Sc₂RuAg₃ [P4/mmm], (100) slab, half a plane of RuAg₂ termination above Sc₂Ag
functional: r²SCAN
γ_surf: 1.6 J m⁻²

2H delafossite copper(I) chromite, (101̄1) slab, half a plane of O termination above half a plane of CuO, half a plane of Cr, half a plane of CuO, half a plane of O and Cr
functional: r²SCAN+U
γ_surf: 1.6 J m⁻²

Cs₂NaMnF₆ [C2/m], (100) slab, Cs termination above F and Cs
functional: r²SCAN+U
γ_surf: 0.3 J m⁻²

Tb2Cu2In [P4/mbm], (201) surface, ending in Cu over Tb
functional: r²SCAN
γ_surf: 1.1 J m⁻²

Th₃In₅ [Cmcm], (110) slab, In termination above Th
functional: r²SCAN
γ_surf: 1.1 J m⁻²

C15 EuPt₂, (100) slab, half a plane of Eu termination above 2 Pt
functional: r²SCAN
γ_surf: 1.4 J m⁻²

melilite-type Na₂ZnV₂O₇, (101) slab, O (out of 3 O) termination above Na, 2 O (out of 3 O) and V
functional: r²SCAN
γ_surf: 0.4 J m⁻²

Ni₇PdSi₈ [P1̄], (1̄11) slab, NiPdSi₂ termination above 2 Ni
functional: r²SCAN
γ_surf: 1.6 J m⁻²

MnTaO₄ [P2/c], (011) slab, O termination above Mn
functional: r²SCAN+U
γ_surf: 1.1 J m⁻²

Sb₂Te₅ [C2/m], (201̄) slab, Te termination above Te and Sb
functional: r²SCAN+rVV10
γ_surf: 0.1 J m⁻²

K₃Ta₂S₁₁ [C2/c], (100) slab, K termination above S and S
functional: r²SCAN+rVV10
γ_surf: 0.2 J m⁻²

GeB3 [Imma], (011) surface, ending in 2 B over GeB3
functional: r²SCAN
γ_surf: 2.5 J m⁻²

Ba₂Zn₂Bi₂O [P6₃/mmc], (101̄0) slab, Ba (out of 4 Ba) termination above Zn₂O (out of Zn₂Bi₂O), 2 Bi (out of Zn₂Bi₂O), 3 Ba (out of 4 Ba) and Zn₂Bi₂O
functional: r²SCAN+rVV10
γ_surf: 1.0 J m⁻²

BaLa₂MnS₅ [I4/mcm], (101) slab, half a plane of S termination above S and La
functional: r²SCAN
γ_surf: 0.7 J m⁻²

Sc4Pd2CuGa [R-3m], (11-20) surface, ending in Sc4Pd2CuGa over Sc4Pd2CuGa
functional: r²SCAN
γ_surf: 1.3 J m⁻²

Pu₃Si₂ [P2₁/c], (100) slab, Si termination above Pu
functional: r²SCAN
γ_surf: 1.1 J m⁻²

C₈H₈Cu₂N₈ [P2₁/c], (011) slab, Cu (out of Cu₂C₂N) termination above C, N, N₂H, H, CuC₂N (out of Cu₂C₂N) and N
functional: r²SCAN+rVV10
γ_surf: 0.5 J m⁻²

Sr3Ga2O6 [I4/mmm], (001) surface, ending in O over Sr
functional: r²SCAN
γ_surf: 0.8 J m⁻²

marokite (CaMn₂O₄), (100) slab, Ca termination above O and Mn₂O₃
functional: r²SCAN+U
γ_surf: 0.9 J m⁻²

TbGa [Cmcm], (010) slab, Tb termination above Ga
functional: r²SCAN
γ_surf: 0.8 J m⁻²

La₂PtAl₆Si₄ [R3̄m], (101̄1) slab, La termination above Al
functional: r²SCAN
γ_surf: 1.2 J m⁻²

Au₂InSn [Pmmn], (011) slab, In termination above 2 Au
functional: r²SCAN
γ_surf: 0.8 J m⁻²

D023 hafnium trialuminide, (101) slab, half a plane of Al termination above Al, Al and Hf
functional: r²SCAN
γ_surf: 1.9 J m⁻²

indium(II) sulfide (InS) [I4/mmm], (110) slab, InS termination above InS
functional: r²SCAN
γ_surf: 0.3 J m⁻²

FeB-type YbCu, (100) slab, Yb termination above Cu
functional: r²SCAN
γ_surf: 1.1 J m⁻²

Sr₃AsN [Pnma], (121) slab, Sr (out of 4 Sr) termination above 3 Sr (out of 4 Sr) and Sr
functional: r²SCAN+rVV10
γ_surf: 0.9 J m⁻²

Ba₉In₄ [I4/m], (100) slab, half a plane of Ba termination above In
functional: r²SCAN
γ_surf: 0.4 J m⁻²

caesium tetrabromozincate (Cs₂ZnBr₄) [Pnma], (010) slab, Br termination above Cs₂ZnBr₂
functional: r²SCAN+rVV10
γ_surf: 0.2 J m⁻²

Ba₅Au₂In [I4/mcm], (001) slab, half a plane of In termination above 2 Ba
functional: r²SCAN
γ_surf: 0.5 J m⁻²

Cu₂ZnSiTe₂S₂ [C2], (001) slab, half a plane of Zn termination above Te
functional: r²SCAN
γ_surf: 0.5 J m⁻²

TlTmTe₂ [R3̄m], (101̄4) slab, Te termination above TlTm
functional: r²SCAN+rVV10
γ_surf: 0.4 J m⁻²

Ta₈Fe [I4/mmm], (100) slab, 3 Ta termination above Ta₂Fe
functional: r²SCAN
γ_surf: 2.8 J m⁻²